Simulation summary

Ca4PdAu2 (No. 166) by r2SCAN => maximum ρλ over the transport axes 20.8 ×10⁻¹⁶ Ω m²